compound & symmetry & theory & energy of formation [eV per atom] \\
\hline
Al$_2$RhSc$_6$ & P-62m & r2SCAN & -0.46 \\
RhCa$_4$P & P4/mmm & r2SCAN & -0.67 \\
Pt$_2$PdY$_4$ & R-3m & r2SCAN & -1.03 \\
AlPt$_6$Pd & P4/mmm & r2SCAN & -0.38 \\
Pu$_2$TlK$_3$Se$_6$ & C2/m & r2SCAN+rVV10 & -1.47 \\
C$_{21}$H$_{21}$NO & P1 & r2SCAN+rVV10 & -0.06 \\
AuNi$_3$O & Pm-3m & r2SCAN & -0.26 \\
PuCaNa$_2$Br$_8$ & P2/m & r2SCAN+U & -1.81 \\
PaAgLi$_2$S$_4$ & P2/m & r2SCAN & -1.38 \\
PtPd$_3$La$_2$Sb$_4$ & P-4m2 & r2SCAN & -0.95 \\
Co$_3$Ag$_5$F$_{12}$ & P-62m & r2SCAN+U & -1.73 \\
Y$_4$BBr$_6$ & Pbam & r2SCAN+rVV10 & -1.75 \\